r2SCAN+rVV10 run on Na3AsS3 (No. 198) finished: shear modulus = 15 GPa, Young's modulus = 39 GPa
r2SCAN+rVV10 run on BeGeSb2 (No. 122) finished: shear modulus = 42 GPa, Young's modulus = 102 GPa